First-principles data

We ran r²SCAN on CdTe [F4̄3m] ((110)[11̄0] shear loading, all other σ_ij = 0) and found that its ε_⊥ (normal to the slip plane) at shear strain γ = 21% is -2.9 %, its ε_⊥ (normal to the slip plane) at shear strain γ = 24.5% is -3.9 %, its ε_⊥ (normal to the slip plane) at shear strain γ = 28% is -5.0 %, its ε_⊥ (normal to the slip plane) at shear strain γ = 31.5% is -6.2 %, its ε_⊥ (normal to the slip plane) at shear strain γ = 35% is -7.5 % and its ε_⊥ (normal to the slip plane) at shear strain γ = 38.5% is -8.6 %.
We ran r²SCAN on WC [P6̄m2] (WC prototype, fully relaxed shear in the (112̄2)[1̄1̄23] slip system) and found that its ε_⊥ (normal to the slip plane) at shear strain γ = 1.4% is -0.1 %, its ε_⊥ (normal to the slip plane) at shear strain γ = 3.5% is -0.2 %, its ε_⊥ (normal to the slip plane) at shear strain γ = 7% is -0.2 %, its ε_⊥ (normal to the slip plane) at shear strain γ = 10.5% is -0.1 %, its ε_⊥ (normal to the slip plane) at shear strain γ = 14% is 0.3 % and its ε_⊥ (normal to the slip plane) at shear strain γ = 17.5% is 1.0 %.
We ran r²SCAN on HfSi₂ [Cmcm] (C49 (axes c < a < b), (010)-plane shear along [100], relaxed shear with all other stresses zero) and found that its ε_⊥ (normal to the slip plane) at shear strain γ = 21% is 6.9 % and its ε_⊥ (normal to the slip plane) at shear strain γ = 22.8% is 7.9 %.
When Ni₃Si [Pm3̄m] (Cu₃Au-type, simple shear on the (111) plane in the [112̄] direction, other stress components relaxed) is calculated with r²SCAN (remark: past the first instability in r2SCAN), the ε_⊥ (normal to the slip plane) at shear strain γ = 21% is 2.1 %.
When Ag [Fm3̄m] ((111)[1̄1̄2] shear loading, all other σ_ij = 0) is calculated with r²SCAN (remark: past the first instability in r2SCAN), the ε_⊥ (normal to the slip plane) at shear strain γ = 14% is 2.0 %, the ε_⊥ (normal to the slip plane) at shear strain γ = 17.5% is 3.2 %, the ε_⊥ (normal to the slip plane) at shear strain γ = 21% is 4.5 %, the ε_⊥ (normal to the slip plane) at shear strain γ = 24.5% is 6.0 %, the ε_⊥ (normal to the slip plane) at shear strain γ = 28% is 7.3 % and the ε_⊥ (normal to the slip plane) at shear strain γ = 31.5% is 8.7 %.
When SiC [P63mc] (6H polytype, in shear on (0001) along [2-1-10], other stresses relaxed) is calculated with r²SCAN, the ε_⊥ (normal to the slip plane) at shear strain γ = 21% is 0.6 %, the ε_⊥ (normal to the slip plane) at shear strain γ = 24.5% is 0.8 %, the ε_⊥ (normal to the slip plane) at shear strain γ = 28% is 0.8 % and the ε_⊥ (normal to the slip plane) at shear strain γ = 31.5% is 0.8 %.
When VN [Fm-3m] (in shear on (111) along [11-2], other stresses relaxed) is calculated with r²SCAN (remark: in r2SCAN the structure is unstable, or nearly so, even before it's strained), the ε_⊥ (normal to the slip plane) at shear strain γ = 1.4% is 0.0 %, the ε_⊥ (normal to the slip plane) at shear strain γ = 3.5% is 0.2 %, the ε_⊥ (normal to the slip plane) at shear strain γ = 7% is 0.7 %, the ε_⊥ (normal to the slip plane) at shear strain γ = 10.5% is 1.8 %, the ε_⊥ (normal to the slip plane) at shear strain γ = 14% is 3.3 % and the ε_⊥ (normal to the slip plane) at shear strain γ = 17.5% is 4.4 %.
When HfS₂ [P3̄m1] (1T phase, slip plane (0001), shear direction [21̄1̄0], remaining stresses relaxed to zero) is calculated with r2SCAN+rVV10 (remark: the indices depend on the axes' setting, which may be turned 180° about c from the usual one), the ε_⊥ (normal to the slip plane) at shear strain γ = 9.5% is 1.4 %, the ε_⊥ (normal to the slip plane) at shear strain γ = 10.5% is 1.7 % and the ε_⊥ (normal to the slip plane) at shear strain γ = 14% is 2.3 %.
When ZrC [Fm3̄m] ((111)[112̄] shear loading, all other σ_ij = 0) is calculated with r²SCAN (remark: past the first instability in r2SCAN), the ε_⊥ (normal to the slip plane) at shear strain γ = 17.5% is 2.3 %, the ε_⊥ (normal to the slip plane) at shear strain γ = 21% is 3.2 %, the ε_⊥ (normal to the slip plane) at shear strain γ = 24.5% is 4.3 %, the ε_⊥ (normal to the slip plane) at shear strain γ = 28% is 5.5 %, the ε_⊥ (normal to the slip plane) at shear strain γ = 31.5% is 6.8 % and the ε_⊥ (normal to the slip plane) at shear strain γ = 35% is 8.3 %.
We ran r²SCAN on Pd₂Si [P6̄2m] (Fe₂P prototype, fully relaxed shear in the (0001)[1̄21̄0] slip system) and found that its ε_⊥ (normal to the slip plane) at shear strain γ = 15.4% is 5.6 %, its ε_⊥ (normal to the slip plane) at shear strain γ = 17.5% is 7.1 % and its ε_⊥ (normal to the slip plane) at shear strain γ = 21% is 9.4 %.
When NbAl₃ [I4/mmm] (D0₂₂, isotropic in-plane tension of (110), free to relax along the normal) is calculated with r²SCAN, the ε_⊥ at biaxial strain ε_∥ = 0.8% is -0.2 %, the ε_⊥ at biaxial strain ε_∥ = 2% is -0.5 %, the ε_⊥ at biaxial strain ε_∥ = 4% is -0.9 %, the ε_⊥ at biaxial strain ε_∥ = 6% is -1.2 %, the ε_⊥ at biaxial strain ε_∥ = 8% is -1.6 % and the ε_⊥ at biaxial strain ε_∥ = 10% is -1.9 %.
When PdSi [Pnma] (MnP-type, b < a < c, (001)[010] shear, all other stress components relaxed) is calculated with r²SCAN (remark: the structure may change to another form before the highest stress), the ε_⊥ (normal to the slip plane) at shear strain γ = 11.4% is 2.9 %, the ε_⊥ (normal to the slip plane) at shear strain γ = 12.2% is 3.6 % and the ε_⊥ (normal to the slip plane) at shear strain γ = 14% is 4.4 %.
When AlN [F4̄3m] ((111)[11̄0] shear loading, all other σ_ij = 0) is calculated with r²SCAN, the ε_⊥ (normal to the slip plane) at shear strain γ = 21% is -0.8 %, the ε_⊥ (normal to the slip plane) at shear strain γ = 24.5% is -1.2 %, the ε_⊥ (normal to the slip plane) at shear strain γ = 28% is -1.6 %, the ε_⊥ (normal to the slip plane) at shear strain γ = 30.2% is -1.9 %, the ε_⊥ (normal to the slip plane) at shear strain γ = 31.5% is -2.0 % and the ε_⊥ (normal to the slip plane) at shear strain γ = 33.2% is -2.2 %.
When BAs [F-43m] (under a constant hydrostatic pressure of 8 GPa, in shear on (111) along [11-2], other stresses relaxed, stress and strain counted from the hydrostatic state) is calculated with r²SCAN, the ε_⊥ (normal to the slip plane) at shear strain γ = 1.4% is 0.0 %, the ε_⊥ (normal to the slip plane) at shear strain γ = 3.5% is 0.0 %, the ε_⊥ (normal to the slip plane) at shear strain γ = 7% is 0.1 %, the ε_⊥ (normal to the slip plane) at shear strain γ = 10.5% is 0.3 %, the ε_⊥ (normal to the slip plane) at shear strain γ = 14% is 0.5 % and the ε_⊥ (normal to the slip plane) at shear strain γ = 17.5% is 0.6 %.
When CoSn [P6/mmm] (CoSn prototype, fully relaxed shear in the (0001)[1̄21̄0] slip system) is calculated with r²SCAN (remark: run without spin, though a magnetic state lies lower at the highest stress), the ε_⊥ (normal to the slip plane) at shear strain γ = 21% is 3.2 %, the ε_⊥ (normal to the slip plane) at shear strain γ = 24.5% is 4.1 %, the ε_⊥ (normal to the slip plane) at shear strain γ = 28% is 5.1 %, the ε_⊥ (normal to the slip plane) at shear strain γ = 31.5% is 6.1 % and the ε_⊥ (normal to the slip plane) at shear strain γ = 35% is 7.1 %.
When Si₂N₂O [Cmc2₁] (Si2N2O-type (a > b > c), shear in the [110] direction on the (001) plane, remaining stresses relaxed to zero) is calculated with r²SCAN, the ε_⊥ (normal to the slip plane) at shear strain γ = 21% is -0.9 %, the ε_⊥ (normal to the slip plane) at shear strain γ = 24.5% is -1.2 %, the ε_⊥ (normal to the slip plane) at shear strain γ = 26.2% is -1.4 %, the ε_⊥ (normal to the slip plane) at shear strain γ = 28% is -1.6 %, the ε_⊥ (normal to the slip plane) at shear strain γ = 28.9% is -1.8 % and the ε_⊥ (normal to the slip plane) at shear strain γ = 31.5% is -2.6 %.
When CoSi₂ [Fm3̄m] (fluorite phase, (111)[112̄] shear deformation with the remaining strain components free to relax) is calculated with r²SCAN, the ε_⊥ (normal to the slip plane) at shear strain γ = 1.4% is 0.0 %, the ε_⊥ (normal to the slip plane) at shear strain γ = 3.5% is -0.1 %, the ε_⊥ (normal to the slip plane) at shear strain γ = 7% is -0.2 %, the ε_⊥ (normal to the slip plane) at shear strain γ = 10.5% is -0.5 %, the ε_⊥ (normal to the slip plane) at shear strain γ = 14% is -0.8 % and the ε_⊥ (normal to the slip plane) at shear strain γ = 17.5% is -1.1 %.
We ran r²SCAN on NbN [Fm3̄m] ((111)[1̄1̄2] shear loading, all other σ_ij = 0) (remark: in r2SCAN the structure is unstable, or nearly so, even before it's strained) and found that its ε_⊥ (normal to the slip plane) at shear strain γ = 35% is 13.4 %.